Simulation summary

At the HISS + one-dimensional multiphonon theory with HSE06 coupling level, the calcium–beryllium complex (Ca$_\text{Ga}$–Be$_\text{Ga}$) in wurtzite GaN (spin magnetic moments of 1 and 0 μB in charge states +1 and 0, respectively) (remark: the carrier changes its orbital on the way; from an extrapolated curve; such values missed their lab check badly, and real capture can be far faster) shows a hole-capture cross section of the 0 charge state at 300 K, direct multiphonon process of 2.2e-15 cm².
At the DD-PBE0 level, one incorporated water molecule, molecular or as an OH pair, in amorphous In-Ga-O with atomic ratio In:Ga = 1:5 (at a site beside a void where it rests at charge 0 as two hydroxyls, with O bonded to Ga at 1.97 Å, Ga at 2.12 Å, and O bonded to Ga at 1.93 Å, In at 2.17 Å) (remark: a learned potential made the glass; not checked against measurements, and a related check on crystals missed; one site in one model) shows an energy of the dissociated state (two OH groups) relative to the molecular state of -0.21 eV.